ferroelectric LiTaO3 in R3c, N on O's site, with the pure elements as reservoirs
functional: HSE06 hybrid DFT
remark: not checked against measurements
formation energy for EF in the middle of the band gap: 4.81 eV
energetically most favorable charge state, Fermi level halfway between VBM and CBM: -1 e
energy of formation for net charge +4 with the electron chemical potential at the VBM: -3.74 eV
energy of formation for net charge -1 with the electron chemical potential at the VBM: 7.55 eV

amorphous Si3N4 with 4.3 NH2 and 4.3 NH per nm², reaction Mo(PhEt)2 → Mo(PhEt)* + PhEt (Mo(PhEt)2 = bis(ethylbenzene)molybdenum) at a full inhibitor layer of acetic acid (bound by AcOH + NH2* → C2H3O2* + NH3; 4.3 per nm²), less one molecule per cell,, 1.16 nm² cell, gas at 10 Pa
functional: transition-state theory on ωB97M-V//r²SCAN+rVV10
remark: not checked against measurements; from a constrained structure, not a true saddle; its edge-sharing tetrahedra may be unusually reactive; one patch of a glass that a learned potential made; the slab has a lower form; the true top may be higher; with estimated vibrations
log10(k/s⁻¹) from the adsorbed state at 250 °C: -10.5

Σ19 (116)[1-10] symmetric tilt grain boundary in diamond-cubic Si
functional: r2SCAN meta-GGA
remark: a lower structure may exist; may depend on the cell's size
d_min(Si-Si): 2.29 angstrom

reaction cyclo[CH(Si)CHCHCHCH]* → (Cp)* + Si* on Si-terminated C54-TiSi2(111)
functional: r²SCAN+rVV10//rev-vdW-DF2
remark: not checked against measurements; the surface itself rearranges
reaction energy with each species adsorbed separately: -0.22 eV

Sb adatom on a free-standing 1T-SnS2 monolayer containing a single top-layer S vacancy, where it lands from above
functional: r²SCAN+rVV10
net Bader charge of Sb: -0.01 e
local magnetic moment on the Sb atom from Hirshfeld partitioning: 0.51 Bohr magnetons
total magnetic moment: 1 Bohr magnetons
shortest Sb–Sn distance d_min: 2.85 angstrom

gas-phase reaction Hf(SiH3)Cl3 → HfCl3 + SiH3
functional: a collision-limit estimate on ωB97M-V//PBE0-D3(BJ)
remark: not checked against measurements
log10 of an upper bound on the high-pressure rate constant in s⁻¹ at 200 °C: -10.3
log10 of an upper bound on the high-pressure rate constant in s⁻¹ at 300 °C: -5.4
log10 of an upper bound on the high-pressure rate constant in s⁻¹ at 400 °C: -2.0

the gas-phase reaction CdMe → Cd + Me
functional: PBE0-D3(BJ)
reactant Cd-C distance to the leaving group: 2.229 angstrom
total Wiberg-Mayer bond order to the leaving ligand: 0.64
compliance-based force constant of the bond that breaks: 97 N/m
Bader fragment charge of the leaving ligand before dissociation: -0.28 e
bond snapping energy (electronic, unrelaxed fragments): 78 kJ mol⁻¹

WSi2 in #139, Si-site Ag (Ag_Si)
functional: r2SCAN meta-GGA
Ag Bader charge: -0.42 e
atomic magnetic moment of silver: 0.0 Bohr magnetons
V_rel: 6.7 Å³
closest Ag-Si contact: 2.57 angstrom
closest Ag-W contact: 2.70 angstrom

amorphous-phase InGaZnO4, O atom (bonded to 2 In and 1 Zn; 3.62 Å from the defect) at an O vacancy (charge 0; the missing O was bonded to 3 In and 1 Ga; nearest metals Ga at 1.8 Å, In at 2.0 Å, In at 2.3 Å, In at 2.6 Å and Ga at 3.6 Å)
functional: HSE06 on r²SCAN geometries
remark: such values missed their lab check; a learned potential made the glass; it may ionize in a larger cell
¹⁷O QCC (C_Q): 4.06 MHz

In single atom on a free-standing 1H-WSe2 monolayer with a single O-for-Se substitution in the top Se layer
functional: HSE06+rVV10 on r²SCAN+rVV10 geometries
remark: not checked against measurements
out-of-plane diffusion barrier across the sheet from the top side, from the landing site: 5.52 eV
through-layer migration barrier for an atom landing on the lower face, relative to its landing site: 5.02 eV

electron-induced cleavage of a free Mg(SiH3)2 molecule into neutral Mg(SiH3), the SiH3⁺ fragment ion and 2 outgoing electrons
functional: r²SCAN-D4//ωB97X-D3(BJ)
remark: not checked against measurements
0 K thermochemical threshold energy: 10.65 eV

Pbcn-phase HfO2 supercell with 12.5 Gd and 6.25 Ti substituents per 100 cation sites and 3.12 charge-compensating vacancies per 100 O sites, stress-free, one quasi-random Hf26Gd4Ti2O62 cell
functional: DFT (PBEsol)
remark: not checked against measurements; the polar phase is strongly distorted
relative energy with respect to the ferroelectric Pca2_1 phase: 104.2 meV per formula unit